First-principles data

According to r2SCAN+rVV10 with HSE06 band edges, a film of C (111) [Fd-3m] on BaAgP (11-20) [P63/mmc], fit 3 has a hole barrier from C into BaAgP of -0.747 eV and an electron barrier from BaAgP into C of 3.82 eV.
At the r2SCAN+rVV10 with HSE06 band edges level, a film of LaN (100) [Fm-3m] on La2Sn2O7 (100) [Fd-3m] shows a hole barrier from LaN into La2Sn2O7 of 2.15 eV and an electron barrier from La2Sn2O7 into LaN of -1.65 eV.
According to r2SCAN+rVV10 with HSE06 band edges, a film of ZrO2 (001) [P42/nmc] on MgPdF6 (01-12) [R-3] has a hole barrier from ZrO2 into MgPdF6 of 1.78 eV and an electron barrier from MgPdF6 into ZrO2 of 3.24 eV.
According to r2SCAN+rVV10 with HSE06 band edges, I4/mmm Dy2O2Te(103) on Amm2 BaTiO3(010) (remark: 4f levels left out) has a hole barrier from Dy2O2Te into BaTiO3 of 2.71 eV and an electron barrier from BaTiO3 into Dy2O2Te of 0.863 eV.
According to r2SCAN+rVV10 with HSE06 band edges, a film of SmSF (001) [P4/nmm] on KMnF3 (100) [Pm-3m] (remark: 4f levels left out) has a hole barrier from SmSF into KMnF3 of -0.268 eV and an electron barrier from KMnF3 into SmSF of -3.31 eV.
At the r2SCAN+rVV10 with HSE06 band edges level, a film of ZrO2 (111) [Fm-3m] on InSb (111)A [F-43m] shows a hole barrier from ZrO2 into InSb of -4.22 eV and an electron barrier from InSb into ZrO2 of 0.686 eV.
At the r2SCAN+rVV10 with HSE06 band edges level, a film of Zn2V2O7 (110) [C2/m] on MgSe (100) [Fm-3m] shows a hole barrier from Zn2V2O7 into MgSe of -2.64 eV and an electron barrier from MgSe into Zn2V2O7 of -1.72 eV.
According to r2SCAN+rVV10 with HSE06 band edges, Fdd2 Ba3P4(110) on P63mc InN(11-20) has a hole barrier from Ba3P4 into InN of 0.930 eV and an electron barrier from InN into Ba3P4 of 1.32 eV.
According to r2SCAN+rVV10 with HSE06 band edges, a film of InNbO4 (010) [P2/c] on AlN (11-20) [P63mc] has a hole barrier from InNbO4 into AlN of -0.980 eV and an electron barrier from AlN into InNbO4 of -1.75 eV.
At the r2SCAN+rVV10 with HSE06 band edges level, a film of BaF2 (110) [Fm-3m] on ScAlO3 (001) [Pnma] shows a hole barrier from BaF2 into ScAlO3 of -3.42 eV and an electron barrier from ScAlO3 into BaF2 of -1.12 eV.
At the r2SCAN+rVV10 with HSE06 band edges level, R-3m RbHoO2(0001) on Pnma GeSe(100) (remark: 4f levels left out) shows a hole barrier from RbHoO2 into GeSe of 0.331 eV and an electron barrier from GeSe into RbHoO2 of 4.06 eV.
According to r2SCAN+rVV10 with HSE06 band edges, Fm-3m KCl(100) on P-4m2 AlGaAs2(100) [zincblende (110)] has a hole barrier from KCl into AlGaAs2 of -2.78 eV and an electron barrier from AlGaAs2 into KCl of 2.06 eV.
At the r2SCAN+rVV10 with HSE06 band edges level, a film of Cu3TaSe4 (110) [P-43m] on CsAgO (110) [I4/m] shows a hole barrier from Cu3TaSe4 into CsAgO of 0.557 eV and an electron barrier from CsAgO into Cu3TaSe4 of 0.218 eV.
At the r2SCAN+rVV10 with HSE06 band edges level, a film of Bi2Te2S (0001) [R-3m] on HfZrO4 (001) [P-1] [baddeleyite (001)] shows a hole barrier from Bi2Te2S into HfZrO4 of 2.53 eV and an electron barrier from HfZrO4 into Bi2Te2S of -2.60 eV.
At the r2SCAN+rVV10 with HSE06 band edges level, a film of ErAuSn (100) [F-43m] on PbS (100) [Fm-3m] (remark: 4f levels left out) shows a hole barrier from ErAuSn into PbS of 1.02 eV and an electron barrier from PbS into ErAuSn of 0.601 eV.
At the r2SCAN+rVV10 with HSE06 band edges level, a film of MgMoO4 (110) [C2/m] on GaAs (110) [F-43m] shows a hole barrier from MgMoO4 into GaAs of -3.12 eV and an electron barrier from GaAs into MgMoO4 of 0.692 eV.
At the r2SCAN+rVV10 with HSE06 band edges level, Fm-3m BaO(100) on Pmc21 AlInN2(010) [wurtzite (10-10)], fit 2 shows a hole barrier from BaO into AlInN2 of -0.371 eV and an electron barrier from AlInN2 into BaO of 0.341 eV.
According to r2SCAN+rVV10 with HSE06 band edges, a film of Na3AgO2 (110) [Ibam] on Ga2O3 (100) [C2/m] has a hole barrier from Na3AgO2 into Ga2O3 of 2.51 eV and an electron barrier from Ga2O3 into Na3AgO2 of 0.640 eV.
According to r2SCAN+rVV10 with HSE06 band edges, Fm-3m CaO(100) on F-43m YPtSb(100) has a hole barrier from CaO into YPtSb of -2.49 eV and an electron barrier from YPtSb into CaO of 2.18 eV.
According to r2SCAN+rVV10 with HSE06 band edges, P2/c GdTaO4(001) on P63/mmc MoSe2(0001) (remark: 4f levels left out) has a hole barrier from GdTaO4 into MoSe2 of -2.82 eV and an electron barrier from MoSe2 into GdTaO4 of 1.38 eV.
At the r2SCAN+rVV10 with HSE06 band edges level, a film of SrZrN2 (10-14) [R-3m] on LaCuOS (101) [P4/nmm] shows a hole barrier from SrZrN2 into LaCuOS of 0.169 eV and an electron barrier from LaCuOS into SrZrN2 of -1.54 eV.
At the r2SCAN+rVV10 with HSE06 band edges level, a film of SnO2 (101) [P42/mnm] on Nb2O5 (100) [C2/c] shows a hole barrier from SnO2 into Nb2O5 of 0.00485 eV and an electron barrier from Nb2O5 into SnO2 of -1.25 eV.
According to r2SCAN+rVV10 with HSE06 band edges, a film of In4Te3 (100) [Pnnm] on RbErS2 (10-14) [R-3m] (remark: 4f levels left out) has a hole barrier from In4Te3 into RbErS2 of 2.16 eV and an electron barrier from RbErS2 into In4Te3 of -0.540 eV.
According to r2SCAN+rVV10 with HSE06 band edges, a film of MgF2 (110) [P42/mnm] on MgPdF6 (21-3-2) [R-3] has a hole barrier from MgF2 into MgPdF6 of 0.283 eV and an electron barrier from MgPdF6 into MgF2 of 5.68 eV.